First-principles data

r2SCAN+rVV10 predicts that Ge$_5$Te$_4$Se (space group I4/mmm) has an occupied Te 5p band center relative to the valence band maximum of -3.45 eV, a per-atom electron population of the occupied Se(4p) states of 4.4 and an occupied Se 4p band center relative to the valence band maximum of -3.51 eV. r2SCAN+U predicts that Ba3LaMn2O8 (space group Amm2) has a cell volume per atom of 14.6 Å³/atom. r²SCAN gives In$_4$ScCa$_3$ (space group P4/mmm) an absorption cross section per particle volume (C$_{abs}$/V) for a small sphere immersed in water, 400 to 700 nm of 20 μm²/μm³ and an absorption cross section per particle volume (C$_{abs}$/V) for a small sphere immersed in water, 700 to 1350 nm of 6.5 μm²/μm³. r²SCAN predicts that AlGa$_6$Mg$_3$ (space group Immm) has an elastic constant C$_{44}$ of 4.5 GPa, an elastic constant C$_{55}$ of 12.4 GPa and an elastic constant C$_{66}$ of 23.8 GPa. r2SCAN+rVV10 predicts that C8H10Mn3N8O10 (space group P21/c) has a cell volume per atom of 9.9 Å³/atom. r2SCAN shifted to the HSE06 gap+SOC gives LaYTe3 (space group Pnma) a theoretical absorption onset relative to the band gap of 0.59 eV, a direct absorption onset at α = 10 μm⁻¹ of 2.00 eV, an α$_{direct}$ at λ = 589 nm of 11 per μm and a limiting efficiency of a 0.5-micrometre-thick solar cell based on the direct absorption spectrum of 7.8 %. r²SCAN gives Sn$_2$ZrHf$_3$C$_2$ (space group P3m1) an imaginary part of the dielectric constant due to interband transitions at 3 eV of 16 and an imaginary part of the dielectric constant due to interband transitions at 5 eV of 12. r²SCAN predicts that La5Co2B6 (space group R-3m) (remark: metallic, and in good metals electrons carry most of the heat) has a ratio of bulk modulus to shear modulus of 1.30, a longitudinal sound velocity of 4.78 km s⁻¹, a shear sound velocity of 2.95 km s⁻¹, an average speed of sound of 3.25 km s⁻¹, a Debye temperature T$_D$ of 376 K and a κ$_L$,min of 0.90 W/(m K).